{"compound": "CdGaInO4", "space_group": "R3m", "method": "HSE06", "calculated lowest direct band-gap energy E_dir [eV]": 2.226}